1. Ca₂LaSi₆ (#191): r2SCAN meta-GGA real part of the dielectric function at 633 nm -12, absorptive part ε2 of the complex permittivity for 633 nm light 7.3
2. SrNi₂Al₃ (#63): r2SCAN meta-GGA zz component of the Sr electric-field-gradient tensor in its principal axis system -5.05 ×10²¹ V/m², asymmetry parameter η of the Sr EFG tensor 0.39, abs(CQ) for Sr 37.2 MHz, frequency of the uppermost Sr NQR line 6.13 MHz, zz component of the Ni electric-field-gradient tensor in its principal axis system -2.12 ×10²¹ V/m², asymmetry parameter η of the Ni EFG tensor 0.71